Calculated properties

When a complex of a zinc-for-gallium substitution and a magnesium-for-gallium substitution in GaP (gallium monophosphide) (charge -1, spin 1/2, about Cs symmetry, nucleus: P with 4 Ga at 2.36 to 2.37 Å, 7.54 Å from the atom with the most spin) is calculated with DD-PBE0 on HSE06 geometries (remark: probably depends on the cell's size; the isotropic part lacks core polarization), the isotropic ³¹P hyperfine coupling a is 11.2 MHz and the axial ³¹P hyperfine coupling b (A∥ = a + 2b) is 12.7 MHz. When a complex of phosphorus on the indium site and a carbon-for-phosphorus substitution in InP (indium monophosphide) (charge 0, spin 1/2, about Cs symmetry, nucleus: P with 4 In at 2.56 to 2.57 Å, 4.33 Å from the atom with the most spin) is calculated with PBEsol on HSE06 geometries (remark: the isotropic part lacks core polarization; in a test radical the isotropic part was over 25% off the all-electron value), the isotropic ³¹P hyperfine coupling a is 90.7 MHz and the axial ³¹P hyperfine coupling b (A∥ = a + 2b) is 7.01 MHz.